Calculated properties

Calculations on a near-interface Si dangling bond with two C and one N back-bonds at nitrided SiO₂ on 4H-SiC(112̄0) (0.6 Å into the 4H-SiC from interface 2, total charge +1, reaction: Si-H + H on an anion → bare Si + H2) with r²SCAN + transition-state theory with a kT/h prefactor (remark: one path at one site in one model; the reactants have a lower arrangement; the same calculation in HSE06 missed its lab check) yield a log10 of the zero-point-corrected forward rate per second (at 125 °C) of 8.7 and a log10 of the zero-point-corrected forward rate per second (at 400 °C) of 10.6. With r²SCAN + transition-state theory with a kT/h prefactor, we obtain for a •Si≡O_3 centre near the Si(001)/SiO₂ interface (model 2) (2.6 Å into the amorphous SiO2 from interface 1, total charge 0, reaction: Si• + H2O → Si-OH + H) (remark: one path at one site in one model; not checked against measurements) a log10 of the zero-point-corrected forward rate per second (at 125 °C) of 2.8, a log10 of the zero-point-corrected forward rate per second (at 400 °C) of 7.1, a log10 of the zero-point-corrected reverse rate per second (at 125 °C) of -5.6 and a log10 of the zero-point-corrected reverse rate per second (at 400 °C) of 2.2. Calculations on a Si dangling bond with three Si back-bonds near the SiO₂/Si₀.₇₅Ge₀.₂₅(001) interface, the Si₀.₇₅Ge₀.₂₅ strained to Si (0.8 Å into the Si0.75Ge0.25 from interface 2, total charge 0, reaction: Si• + HF → Si-F + H) with RPBE + transition-state theory with a kT/h prefactor (remark: one path at one site in one model; the released atom ends up bonded, not free; not checked against measurements) yield a log10 of the zero-point-corrected forward rate per second (at 125 °C) of 3.7 and a log10 of the zero-point-corrected forward rate per second (at 400 °C) of 7.7. Calculations on intact Zn–O bond near the amorphous SiO₂/amorphous InGaZnO₄ interface (0.6 Å into the amorphous SiO2 from interface 1, total charge 0, reaction: Zn-O + H2 → Zn-H + H-O) with HISS + transition-state theory with a kT/h prefactor (remark: one path at one site in one model; the bonds that change differ from those named; not checked against measurements) yield a log10 of the zero-point-corrected forward rate per second (at 125 °C) of -20.5, a log10 of the zero-point-corrected forward rate per second (at 400 °C) of -6.6, a log10 of the zero-point-corrected reverse rate per second (at 125 °C) of 7.8 and a log10 of the zero-point-corrected reverse rate per second (at 400 °C) of 10.1. Calculations on three-coordinated Si defect (2 × Si, 1 × O neighbors) near the interface of Si(001) with a SiO₂/HfO₂ stack, SiO₂ next to the Si (0.5 Å into the Si from interface 4, the lower (001) face of Si against SiO2, total charge 0, reaction: Si• + H2O → Si-OH + H) with HSE06 + transition-state theory with a kT/h prefactor (remark: one path at one site in one model; the molecule starts bonded to another atom; the released atom ends up bonded, not free; not checked against measurements) yield a log10 of the zero-point-corrected forward rate per second (at 125 °C) of -3.0 and a log10 of the zero-point-corrected forward rate per second (at 400 °C) of 3.7.